compound & theory & remark & activation barrier relative to the adsorbed reactant [eV] \\
\hline
dissociation of adsorbed CH$_3$CCHC(CH$_2$)O into adsorbed CH$_3$CCHCCH$_2$ and O on the Ni/Si-terminated NiSi(111) surface & r2SCAN+rVV10//rev-vdW-DF2 & the same calculation in rev-vdW-DF2 missed its lab check & 1.21 \\
the reaction SiBr2CH3* → CH3* + SiBr2* on Si-terminated TiSi(210) (axes b < c < a) & optB88-vdW//rev-vdW-DF2 & the same calculation in rev-vdW-DF2 missed its lab check & 1.40 \\
splitting of chemisorbed Ir(CO) into a iridium adatom and adsorbed CO on Ir(211) & RPBE//rev-vdW-DF2 & - & 0.52 \\
dissociation of adsorbed SiCH3 into adsorbed CH3 and an adsorbed Si atom on Si-terminated NbSi2(10-12) & r2SCAN+rVV10//rev-vdW-DF2 & the same calculation in rev-vdW-DF2 missed its lab check; the surface itself rearranges & 1.79 \\